Calculated properties

compound & functional & result \\
\hline
OV (q = 0) with three side-site C atoms in zinc-blende SiC under applied strain components of +2%, +2% and −2% & r2SCAN & zero-phonon line 1.084 eV; electron–phonon coupling strength (Huang–Rhys factor S) 1.51; Stark dipole (z component) -2.05 D \\
hBN with C on B(0,0) B(1,1) N(-1,-1) N(0,0) N(1,1) and O on N(-1,0) at (+0.8, +0.8)% strain & ΔSCF with r2SCAN (spin-purified singlet) & zero-phonon line 2.636 eV \\